formula  symmetry  system  measured  method  remark  effective mass of electrons [m₀]
orthorhombic Br<sub>4</sub>MnRb<sub>2</sub>  #69  [001] axis strained uniaxially by +2%  -  PBEsol  doubtful  4.69
trigonal OZn  #156  [11-20] axis strained uniaxially by +2.4%  unstrained OZn (phase not stated): electron mass = 0.24 m_e (single crystal, bare mass, above LO phonon frequency, Faraday effect)  vdW-DF3-opt1  -  0.12
rhombohedral CdCl<sub>6</sub>Ge  #148  cell parameters taken from CdSnCl<sub>6</sub>  -  PBEsol  -  0.49
monoclinic Cl<sub>4</sub>ORbV  #5  -  -  r2SCAN+D3(BJ)  doubtful  3.09
monoclinic C<sub>4</sub>H<sub>4</sub>N<sub>8</sub>  #14  at p = 4 GPa  -  PBEsol+D3(BJ)  -  1.33
beta-Y2NCl3  C2/m  +1.2% uniaxial strain along [010]  -  PBEsol  -  1.39
γ-O<sub>2</sub>Te  -  +2% uniaxial deformation along [001], cell otherwise fixed  -  r²SCAN  -  0.68
C4Br2F6Te  C2/c  at 4.5 GPa  -  rev-vdW-DF2  -  3.06
hexagonal AsKNaRb  #186  -  -  r²SCAN  -  0.14
CuSiO3  Pmma  -2.4% biaxial strain in the (001) plane, other dimensions held  -  r2SCAN+D3(BJ)  not the ground state; doubtful  2.10
chalcopyrite CuAlSe2  I-42d  +3% biaxial strain in the (100) plane  -  optB86b-vdW+U  -  0.13
tetragonal Ag<sub>3</sub>CuS<sub>2</sub>  #88  -  -  r²SCAN  -  0.46
tetragonal Al<sub>2</sub>O<sub>4</sub>Zn  #111  -  -  MS-PBEl  -  0.36
triclinic C<sub>3</sub>H<sub>5</sub>NTe<sub>2</sub>  #2  at p = 1 GPa  -  r2SCAN+D3(BJ)  -  1.05
monoclinic O<sub>9</sub>Si<sub>4</sub>Sn  #5  at p = 6 GPa  -  r²SCAN  -  1.39
Ba2ScBiPb2O9  Cmmm  on the lattice of Ba2ScBiTi2O9  -  r²SCAN  -  0.43